When Sn2MgCl6 (space group C2/m, no. 12) is calculated with rev-vdW-DF2, the lowest zone-center optical phonon frequency (negative if imaginary) is 42.81 cm^-1.
When CoGe (space group P63/mmc, no. 194) (starting from the wurtzite structure) is calculated with PBEsol, the volume is 16 Å^3/atom.
We ran SevenNet-l3i5 (machine-learned potential) on SrMgYTaO6 (space group F-43m) and found that its lowest zone-center optical phonon frequency (negative if imaginary) is -276.4 cm^-1.
We ran TASK on TcCs2F6 (space group P-3m1, no. 164) and found that its density of states within about 0.2 eV of the Fermi energy is 1.851 states/eV per atom.
We ran MS-B86bl on Ti3SiO (space group Cmcm, no. 63) and found that its density of states within about 0.2 eV of the Fermi energy is 0.403 states/eV per atom.
We ran optB88-vdW on C5H4P2O3Se2 (space group P-1, no. 2) and found that its calculated band-gap energy is 1.6 eV.
When C9H9ClN2O2 (space group P-1) (+0.8% biaxial strain in the (001) plane) is calculated with HSE06+D3(BJ) (remark: doubtful), the average electron effective mass is 2.86 m_0.
We ran r2SCAN on HgAu2SiS3Se (space group Cm, no. 8) (at the lattice parameters of Ag2HgSiS3Se) and found that its bulk elastic modulus is 39 GPa.